With PET-OMAD-S (machine-learned potential), we obtain for YGa₂Al₃N₆ (P3m1) (biaxial ε∥ = +2%, (11-20) plane) a ΔE vs. the undeformed cell of 9.607 meV per atom and an avg. in-plane stress (+ = tension) of 6.466 GPa.

With DFT (PBEsol), we obtain for an ultrathin sheet of ordered SnPtS₂Te₁.₅Se₀.₅ (+4.5% uniaxial strain along the shortest lattice vector) a ΔE vs. the undeformed cell of 14.08 meV per atom and an in-plane uniaxial stress (+ tensile, − compressive) of 2.502 N/m.

With MACE-MPA-0 (machine-learned potential), we obtain for PtPdGeSi (Pmc21) (-0.8% uniaxial strain along [001]) a ΔE vs. the undeformed cell of 0.456 meV per atom and a uniaxial stress σ (positive in tension) of -1.168 GPa.

With PET-OMat-S (machine-learned potential), we obtain for ordered TlGaSe₀.₅Te₁.₅ (Fmm2) (biaxial ε∥ = +1%, (100) plane) a ΔE vs. the undeformed cell of 0.835 meV per atom and an avg. in-plane stress (+ = tension) of 0.402 GPa.

With PET-OMAD-S (machine-learned potential), we obtain for rock-salt ZrAs (+1.5% biaxial strain in (001), no Poisson relaxation) a ΔE vs. the undeformed cell of 8.633 meV per atom and an avg. in-plane stress (+ = tension) of 4.459 GPa.

With DFT (PBE), we obtain for ordered In₀.₅AlGa₀.₅O₃ (R3) (biaxial ε∥ = +2%, (0001) plane) a ΔE vs. the undeformed cell of 10.65 meV per atom and an avg. in-plane stress (+ = tension) of 8.592 GPa.

With PET-OMat-S (machine-learned potential), we obtain for IrCo (P6₃/mmc) (biaxial ε∥ = +1.2%, (0001) plane) (remark: not the ground state) a ΔE vs. the undeformed cell of 5.801 meV per atom and an avg. in-plane stress (+ = tension) of 5.886 GPa.

Calculations on MnTe (P63/mmc) (+2.4% biaxial strain in the (0001) plane) with MACE-MPA-0 (machine-learned potential) yield a ΔE vs. the undeformed cell of 5.977 meV per atom and an avg. in-plane stress (+ = tension) of 1.644 GPa.

With r2SCAN meta-GGA, we obtain for TiO₂ (P3₂21) (uniaxially strained by +1.6% along [1-100]) a ΔE vs. the undeformed cell of 0.695 meV per atom and a uniaxial stress σ (positive in tension) of 0.814 GPa.

With rigid-ion Morse (force field), we obtain for Ba2SrTi3O9 (Pmm2) (-2.4% uniaxial strain along [001]) (remark: doubtful) a ΔE vs. the undeformed cell of 3.459 meV per atom and a uniaxial stress σ (positive in tension) of -3.757 GPa.

With DFT (PBE), we obtain for V₂CO (R-3m) (biaxial ε∥ = -1%, (0001) plane) (remark: doubtful: it includes the strain energy of another functional's geometry) a ΔE vs. the undeformed cell of 8.632 meV per atom.

Calculations on β-HfNCl (biaxial ε∥ = +0.8%, (0001) plane) with PBE+D3(BJ) yield a ΔE vs. the undeformed cell of 1.688 meV per atom and an avg. in-plane stress (+ = tension) of 1.960 GPa.

Calculations on WMoSe2Te2 (P3m1) (+1.6% uniaxial strain along [1-100]) with rev-vdW-DF2 yield a ΔE vs. the undeformed cell of 2.497 meV per atom and a uniaxial stress σ (positive in tension) of 2.220 GPa.

Calculations on Mg6CuSn (Amm2) (+3% biaxial strain in the (001) plane, other dimensions held) with DFT (PBE) (remark: doubtful) yield a ΔE vs. the undeformed cell of 11.01 meV per atom.

Calculations on V₂TaTiC₄ (P2/c) (biaxial ε∥ = +1.5%, (100) plane) with GFN1-xTB (tight binding) (remark: doubtful: it relaxed to a cell whose proportions differ from the given one's by over 8%) yield a ΔE vs. the undeformed cell of 7.637 meV per atom and an avg. in-plane stress (+ = tension) of 9.110 GPa.

Calculations on olivine-type LiCoPO₄ (+3% axial strain along [010] at fixed cross-section) with SevenNet-0 (machine-learned potential) yield a ΔE vs. the undeformed cell of 3.376 meV per atom and a uniaxial stress σ (positive in tension) of 3.396 GPa.

Calculations on Pb₂TiSnO₆ (Pmm2) (biaxial ε∥ = -0.75%, (100) plane) with MACE-MPA-0 (machine-learned potential) yield a ΔE vs. the undeformed cell of 0.915 meV per atom and an avg. in-plane stress (+ = tension) of -1.437 GPa.

With MACE-MPA-0 (machine-learned potential), we obtain for NiPt (R-3m) (uniaxially strained by +1.2% along [0001]) a ΔE vs. the undeformed cell of 1.625 meV per atom and a uniaxial stress σ (positive in tension) of 3.136 GPa.

With DFT (PBEsol), we obtain for rock-salt LaN (biaxial ε∥ = +3%, (001) plane) a ΔE vs. the undeformed cell of 20.98 meV per atom and an avg. in-plane stress (+ = tension) of 6.196 GPa.

With PET-OMat-S+D3(BJ) (machine-learned potential), we obtain for ordered AlAs₀.₅Sb₀.₅ (P3m1) (uniaxially strained by -1% along [0001]) a ΔE vs. the undeformed cell of 0.943 meV per atom and a uniaxial stress σ (positive in tension) of -1.165 GPa.

With MACE-MPA-0+D3(BJ) (machine-learned potential), we obtain for ordered Sn₀.₂₅Ge₀.₂₅Si₀.₅O₂ (P2/m) (biaxial ε∥ = -1.2%, (001) plane) a ΔE vs. the undeformed cell of 3.261 meV per atom and an avg. in-plane stress (+ = tension) of -4.663 GPa.

Calculations on YNbPtZn (Pm) (+1% biaxial strain in the (001) plane, other dimensions held) with CHGNet 0.3.0 (machine-learned potential) (remark: doubtful: it relaxed to a cell whose proportions differ from the given one's by over 8%) yield a ΔE vs. the undeformed cell of 3.669 meV per atom and an avg. in-plane stress (+ = tension) of 2.737 GPa.

Calculations on Ca₃ZnF₈ (Cmmm) (biaxial ε∥ = -1.2%, (100) plane) with PBE+U (remark: doubtful: it includes the strain energy of another functional's geometry) yield a ΔE vs. the undeformed cell of 6.210 meV per atom.

With rev-vdW-DF2, we obtain for ordered W₀.₅Mo₀.₅Se₀.₅S₀.₅Te (P3m1) (+4.5% biaxial strain in (0001), no Poisson relaxation) a ΔE vs. the undeformed cell of 49.59 meV per atom and an avg. in-plane stress (+ = tension) of 7.431 GPa.